We ran transition-state theory on r2SCAN+rVV10 on the reaction C7H8N* + H* → toluidine at a full inhibitor layer of p-toluidine (bound by toluidine + OH* → C7H8N* + H2O; 4.2 per nm²) on amorphous HfO2 film surface with an areal OH density of 6.7/nm² (1.19 nm² supercell) (remark: this method missed its lab check on layers' densities and losses; one patch of a glass that a learned potential made) and found that its Arrhenius parameter Ea for the forward rate constant at 250 °C is 0.56 eV, its common logarithm of the preexponential factor (in s⁻¹) of the forward rate constant at 250 °C is 13.0, its lg(k_forward/s⁻¹) at 250 °C is 7.6, its lg(k_rev/s⁻¹), T = 250 °C is 11.1, its Arrhenius activation energy for desorption of the gaseous product at 250 °C is 1.10 eV and its log10 of the frequency factor for desorption of the gaseous product in s⁻¹ at 250 °C is 19.0.
When bis(tert-butylimido)bis(dimethylamido)molybdenum adsorbed on TiN(111) with a full monolayer of O at the next-layer N lattice sites and 1/3 ML H bonded to O (1.62 nm² supercell) is calculated with rev-vdW-DF2//r2SCAN+rVV10 (remark: not checked against measurements), the energy of molecular adsorption, with negative values meaning bound is -1.19 eV.
When H2 adsorbed on amorphous Al2O3 carrying chemisorbed O-Ru(C6H6)(chd·H)* (from Ru(C6H6)(chd) + O-H*, H added to chd), 7.2 OH per nm² (1.11 nm² supercell) is calculated with transition-state theory on HSE06-D3(BJ)//r2SCAN+rVV10 (remark: not checked against measurements; one patch of a glass that a learned potential made; the slab has a lower form), the Arrhenius activation energy of molecular desorption at 250 °C is 0.05 eV, the log10(k_des/s⁻¹) for molecular desorption at 150 °C is 12.5, the log10(k_des/s⁻¹) for molecular desorption at 250 °C is 12.7, the log10(k_des/s⁻¹) for molecular desorption at 350 °C is 12.7 and the log10(k_des/s⁻¹) for molecular desorption at 450 °C is 12.7.
We ran transition-state theory on r2SCAN+rVV10 on the reaction O-[C3H9Si]* + HfCl4 → O-HfCl3* + [C3H9Si]Cl at a full inhibitor layer of (dimethylamino)trimethylsilane (bound by SiMe3(NMe2) + H* → SiC3H9* + C2H7N; 2.5 per nm²), less one molecule per cell, on (101)-oriented α-cristobalite SiO2 with single ≡Si–OH groups at a surface concentration of 4.9 nm⁻² (A = 1.63 nm², P = 10 Pa) (remark: not checked against measurements; with estimated vibrations) and found that its log10 of the prefactor of the reaction from the adsorbed state in s⁻¹ at 250 °C is 13.1 and its decadic logarithm of the rate coefficient in s⁻¹ for reaction out of the adsorbed state at 250 °C is -7.6.